Simulation summary

| Crystal | Symmetry | Case | Functional | Room-temperature resistivity [μΩ-cm] |
|---|---|---|---|---|
| BaTa2P2 | I4/mmm | - | DFT-r2SCAN | 24.2 |
| cubic Ag1 Ca1 La1 Pd1 | F-43m | - | DFT-PBEsol | 27.1 |
| rhombohedral As1 Sc2 Te1 | R3m | - | DFT-r2SCAN | 41.4 |
| tetragonal Ba1 Sr1 Zn1 | P4/mmm | - | DFT-r2SCAN | 39.9 |
| PtPd5 | P-6m2 | on the lattice of PtAg5 | DFT-PBEsol | 33.3 |
| Ba3La | Pm-3m | - | DFT-PBEsol | 49.8 |
| trigonal Al3 Ir1 Ni1 Ru1 | P3m1 | - | DFT-r2SCAN | 8.7 |
| Sc2TeS | P63/mmc | -1.2% biaxial strain in the (0001) plane | DFT-PBEsol | 23.5 |
| Mo2IrNi | Cmmm | - | DFT-PBEsol | 16.4 |
| Hf2PdN | R-3m | - | DFT-PBEsol | 32.2 |
| tetragonal Co1 Ga2 Ru1 | P4/mmm | - | DFT-PBEsol | 5.9 |
| Ti4VIr3 | I4/mmm | - | DFT-r2SCAN | 34.4 |
| Hf4Al2CN | P-3m1 | - | DFT-PBEsol | 23.7 |
| hexagonal C5 Nb3 W2 | P-6m2 | in the W<sub>2</sub>Mo<sub>3</sub>C<sub>5</sub> lattice | DFT-r2SCAN | 31.3 |
| Hf2Ru6B | Fm-3m | - | DFT-PBEsol | 42.4 |
| tetragonal C6 Hf1 Nb3 Ta2 | P4/mmm | - | DFT-PBEsol | 20.1 |